[PBEsol] Sc2MnPt9 (space group P4/mmm): electronic DOS in a window of about ±0.4 eV centered on the Fermi energy = 0.699 states/eV per atom, spin polarization near E_F = 18.04 %, maximum local spin moment = 3.764 Bohr magnetons
[TPSS] Al₅NAs₂Sb₂ (space group Cm), at 2 GPa: reflectance (589 nm) = 30.91 %, n(589 nm) = 3.473, 589 nm extinction coefficient = 0.316, n(193 nm) = 1.258, 193 nm extinction coefficient = 2.487
[PBEsol] CdCr₂SnO₆ (space group R3): formation enthalpy = -1.7 eV/atom
[LDA] TiMo (space group C2/m): electronic DOS in a window of about ±0.2 eV centered on the Fermi energy = 1.299 states/eV per atom
[HSE12s] CrAs₂ (space group Pnnm), spins up-down-up-down: net magnetization = 0.0 Bohr magnetons per atom
[HSE06] Lu₃O₈ (space group P-62m): average volume per atom = 15 Å³/atom
[r2SCAN] GeSn₆C (space group Amm2): formation enthalpy = 0.4 eV/atom
[r2SCAN] SrCa₃Au₄ (space group P3m1): bulk modulus = 31 GPa
[PET-OMat-S+D3(BJ) (machine-learned potential)] In2SeS (space group R3m): average volume per atom = 28 Å³/atom
[PBEsol] FeIr₂Co (space group Pmmn) (remark: doubtful): net magnetization = 0.6 Bohr magnetons per atom
[DD-RSH-CAM] K2ZnCl2Br2 (space group I4/mmm): theoretical electronic band gap = 5.7 eV
[r²SCAN+D3(BJ)] PtNO₂F₆ (space group Cmmm), -1.6% uniaxial strain along [010]: unit cell dimension a = 6.564 Å, cell parameter along the b axis = 6.767 Å, unit-cell parameter c = 5.584 Å, mass density = 4.754 g/cm3, mean nearest-neighbor separation = 1.671 Å, minimum first-shell distance around F = 1.892 Å
[HSE06] MgIn₂SiN₄ (space group I-42m), +1.6% biaxial strain in the (001) plane: strain perpendicular to the (001) plane = -2.142 %
[SCAN+rVV10] Ta6VCrMn8 (space group I4/mmm): electronic DOS in a window of about ±0.4 eV centered on the Fermi energy = 0.489 states/eV per atom
[PBEsol] Cd₂Mg₃S₃Se₂ (space group Imm2), -1.6% biaxial strain in the (010) plane: average volume per atom = 24 Å³/atom
[PET-OMAD-S (machine-learned potential)] Au₂PBi (space group I-42d): Voigt–Reuss–Hill shear modulus = 15.67 GPa, E_VRH = 44.19 GPa, elastic constant C11 = 79.99 GPa, elastic constant C12 = 69.18 GPa, elastic constant C13 = 76.49 GPa, elastic constant C33 = 201.2 GPa
[HSE06] Ca₂HfTiO₆ (space group I4/m), at 1.5 GPa (remark: doubtful): hole effective mass (harmonic mean over directions) = 0.730 m_0
[MACE-MPA-0 (machine-learned potential)] Na₄SnP₂ (space group R-3m): Voigt–Reuss–Hill shear modulus = 12.74 GPa, E_VRH = 33.00 GPa, elastic constant C11 = 46.04 GPa, elastic constant C12 = 16.87 GPa, elastic constant C13 = 15.24 GPa, elastic constant C33 = 54.86 GPa
[PBEsol+DMFT] TaTiMoPd (space group P4mm), +3% shear strain between [100] and [001]: theoretical electronic band gap = 0.0 eV
[PET-OMAD-S (machine-learned potential)] Ge₄Si₇C (space group Pm): lowest zone-centre optic mode frequency (negative when imaginary) = 63.48 1/cm
[r2SCAN] Sr₂TeSe (space group P4/mmm): average volume per atom = 31 Å³/atom
[HSE06+D3(BJ)] Zr2SSe3 (space group P-1): theoretical minimum direct band gap = 1.073 eV
[SevenNet-0 (machine-learned potential)] BaCa2AlO4F (space group I4/mcm): average volume per atom = 14 Å³/atom
[PBEsol+SOC] UPtSb (space group P63/mmc) (remark: doubtful: this method may have relaxed the cell to another structure than the given one): electronic DOS in a window of about ±0.2 eV centered on the Fermi energy = 1.541 states/eV per atom